r2SCAN+rVV10 predicts that SrY2Se4 (Cmcm) has an average Bader charge of Sr of 1.53 e, an average Bader charge of Y of 1.97 e and an average Bader charge of Se of -1.37 e. r2SCAN predicts that Al<sub>2</sub>Ru<sub>3</sub>Hf (P4/mmm) has an average Bader volume of Hf of 12.0 Å^3, an average Bader volume of Ru of 21.2 Å^3 and an average Bader volume of Al of 5.8 Å^3. r2SCAN+rVV10 gives Sr<sub>4</sub>SeS<sub>3</sub> (P4/mmm) a m<sub>e</sub>* in the ab plane of 0.41 mₑ and an electron m* (∥ c) of 0.43 mₑ. r2SCAN gives SnLa<sub>3</sub>O<sub>6</sub> (Cmc2<sub>1</sub>) a density ρ of 6.36 g/cm³. r2SCAN gives Pd<sub>8</sub>NbTi<sub>2</sub> (C2/m) a L* value of 80, a CIE 1976 a* coordinate of 1, a color parameter b* of 0.00 and a CIELAB chroma of 1. r2SCAN predicts that PdSr<sub>2</sub>Ba<sub>4</sub> (C2/m) has a shear elastic modulus of 6.2 GPa, a Young's modulus of 15.5 GPa, a lateral contraction ratio ν of 0.26, a density ρ of 3.54 g/cm³, a bulk modulus −V(∂P/∂V) of 10.6 GPa and an A<sub>U</sub> of 0.84. r2SCAN+rVV10 gives SrCeCuTe3 (#63) a formation energy per atom of -1.42 eV/atom. r2SCAN gives RuMnNbSi (F-43m) an elastic stiffness C11 of 451 GPa, an elastic stiffness C12 of 168 GPa and an elastic stiffness C44 of 114 GPa. r2SCAN gives ZnNa<sub>6</sub>Si<sub>2</sub> (C2/m) an electron m* at 2° relative to the c axis of 0.16 mₑ, an electron effective mass along b of 0.41 mₑ and a m<sub>e</sub>* (2° from a*) of 0.76 mₑ. r2SCAN+U predicts that Ca<sub>2</sub>MgCr<sub>2</sub>O<sub>8</sub>·2H<sub>2</sub>O (P-1) has a distance to the convex hull of 47 meV per atom and a density ρ of 3.14 g/cm³. r2SCAN predicts that In<sub>2</sub>Au<sub>3</sub>Ag<sub>7</sub> (Cmmm) has an Ag 4d projected DOS at the Fermi level (states/eV per Ag atom) of 0.041, an Au 5d projected DOS at the Fermi level (states/eV per Au atom) of 0.067, an In 5s projected DOS at the Fermi level (states/eV per In atom) of 0.097 and an In 5p projected DOS at the Fermi level (states/eV per In atom) of 0.49. r2SCAN gives Ga<sub>5</sub>PtSc<sub>6</sub> (Cmmm) a bulk resistivity times mean free path along the axis where the product is largest of 40.9 ×10⁻¹⁶ Ω m². r2SCAN gives potassium hydrogen disilicate (C2/m) a formation energy per atom of -2.58 eV/atom. r2SCAN+rVV10 predicts that Na3LiPa2Se6 (C2/m) has a magnetic moment of 0.00 Bohr magnetons per atom. r2SCAN predicts that the 121Sb Mössbauer spectrum of RhNiLaSb<sub>2</sub> (P4/nmm) has a ⟨δ⟩ relative to InSb of 1.21 mm/s. r2SCAN + spin-orbit coupling predicts that Ra<sub>2</sub>Te<sub>3</sub> (P-1) has a spin-orbit-induced spin splitting in the valence band of 0.00 meV, a spin-splitting parameter α of the valence band of 0.00 eV Å, a spin splitting of the conduction band of 0.00 meV and a spin-splitting parameter α of the conduction band of 0.00 eV Å.